Simulation summary

HSE06 predicts that BeAs2O6 (P42/mnm) has a calculated band gap of 3.52 eV.
r2SCAN+rVV10 gives rock salt HfN (Fm-3m) a net magnetization of 0.00 μB/atom.
r2SCAN, from the Fermi surface gives RhAl (Pnma) an average unscreened plasma frequency of 5.23 eV.
r2SCAN+rVV10 predicts that the (21-30) surface of CsMo3Se3 (P63/m) has an electron work function of 3.30 eV.